Calculated properties

We ran PET-OMAD-S (machine-learned potential) on AgCd2CCl in Imma (Cm order) and found that its volume is 17.8 Å³ per atom. When ordered Hg0.5Zn0.5Se in P3m1, No. 156 (P3m1 order with 38% unlike pairs) is calculated with Stillinger-Weber (force field), the volume is 25.3 Å³ per atom. When HgZnS2 in R3m (+2% biaxial strain in the (0001) plane) is calculated with PET-OMat-S (machine-learned potential), the volume is 24.1 Å³ per atom. When ordered SrZr0.5Ti0.5O3 in P4mm, No. 99 is calculated with DFT (PBEsol), the volume is 13.1 Å³ per atom.